Calculated properties

1. tungsten iron cobalt silicide WFeCoSi in No. 216: DFT-r2SCAN ΔH_f -0.06 eV per atom
2. intermetallic LaNbAl4 in No. 216: DFT-r2SCAN ΔH_f -0.28 eV per atom
3. LuInOSe2 in No. 129: DFT-PBEsol ΔH_f -1.73 eV per atom
4. tin mercury selenide SnHgSe2 in No. 186: SevenNet-0 (machine-learned potential) (remark: doubtful: it includes the strain energy of another functional's geometry) ΔH_f -0.19 eV per atom